Computed values

compound & space group & system & functional & remark & lowest principal value of the migration dipole tensor, P$_{saddle}$ − ⟨P$_{ground}$⟩ with the ground state averaged over its orientations (positive when it dilates the lattice) [eV] & middle eigenvalue of ΔP = P$_{saddle}$ − ⟨P$_{ground}$ state⟩, with ⟨ ⟩ the average over orientations (positive for lattice expansion) [eV] & highest principal value of the activation elastic dipole tensor (saddle point minus orientation-averaged ground state, positive for expansion) [eV] \\
\hline
metallic silver (Ag) & Fm$\bar{3}$m, no. 225 & vacancy-assisted diffusion of substitutional Mg on Ag sites, path: the lowest for long-range travel & DFT-PBEsol & this method missed its lab check & -0.1 & 0.8 & 6.2 \\